DFT results

Q: What does r2SCAN+rVV10 give for a W6Ag(110) slab [C2/m] (8.1 Å slab)?
A: The work function is 4.12 eV.

Q: What does HSE03 give for a Cu2CdGeS3Se(010) slab [Cm] (7.8 Å slab)?
A: The calculated smallest direct gap is 2.164 eV.